Computed values

| formula | symmetry | system | experimental value | method | remark | result |
|---|---|---|---|---|---|---|
| strontium metaniobate | #12 | - | - | DFT (PBEsol) | - | m_e* 1.09 mₑ |
| InAl5Sb6 | R3 | - | - | DFT (PBEsol) | - | V/N 30 Å³ per atom |
| chalcopyrite AuInTe₂ | - | - | - | r2SCAN meta-GGA | - | V/N 33 Å³ per atom |
| BaSI | #12 | - | - | evGW@r²SCAN | - | calculated band gap E_g 3.8 eV |
| La₂AgCu₃ | #25 | - | - | r2SCAN meta-GGA | - | D(E) averaged from about 0.2 eV below to about 0.2 eV above E_F 0.622 states/eV per atom; ħω_p (directional average) 4.700 eV; ρ × λ (directional average) 13.15 10⁻¹⁶ Ω m² |
| ZrSe2 | P21/m | on the lattice of ZrS2 | unstrained ZrSe2 (P-3m1): band gap = 1.2 eV | DFT (PBEsol) | - | calculated band gap E_g 0.0 eV |
| Ba3RaPd2O6 | C2 | - | - | r²SCAN+rVV10 | doubtful: the cell and its end members may not have kept one structure | formation energy referenced to the Immm phases of Ra₂PdO₃ and Ba₂PdO₃ 2.972 meV per atom |
| MoPtAl₂ | #123 | -1% biaxial strain in the (001) plane | - | r2SCAN meta-GGA | without LO-TO splitting | ω_max(Γ) 360 cm⁻¹ |